Calculated properties

Compound	Space group	Functional	Remark	Pugh's ductility index (B/G)	Compressional wave velocity [km s⁻¹]	Shear-wave speed c_s [km s⁻¹]	v_m [km s⁻¹]	Characteristic Debye temperature Θ [K]	Minimum lattice contribution to the thermal conductivity [W/m·K]
Ni5SiAs	P4/mmm, #123	DFT-r2SCAN	metallic, and in good metals electrons carry most of the heat	2.76	6.06	3.00	3.36	443	1.3
Zn2SeS	P3m1, #156	DFT-r2SCAN	-	2.21	4.89	2.60	2.90	313	0.73
W3RuIr2	P4/mmm	DFT-r2SCAN	metallic, and in good metals electrons carry most of the heat	1.90	5.54	3.08	3.43	416	1.1
Sc2Te3	Fddd	r²SCAN+rVV10	-	1.48	3.86	2.30	2.55	245	0.49